Simulation summary

crystal & symmetry & system & functional & remark & substitutional energy [eV] \\
\hline
NbIr & Pmma & Cu substituting for Nb (site 2 of 2), 1 in 12 & SevenNet-l3i5 (machine-learned potential) & - & 0.61 \\
La-Rh-Ga compound LaRhGa & P4/nmm & substitutional zinc impurity at the gallium site (ZnGa), 1 of 8 replaced & r²SCAN+rVV10+SOC & - & 0.85 \\
MnNiF6 (manganese nickel fluoride) & R-3 & substitutional tin impurity at the manganese site (SnMn), 1 of 4 replaced & r2SCAN & - & 0.02 \\
Cu3AsSe4 & I-42m & substitutional niobium impurity at the copper site (NbCu) (site 2 of 2), 1 of 15 replaced & r²SCAN+SOC & doubtful: it includes the strain energy of another functional's geometry & -0.81 \\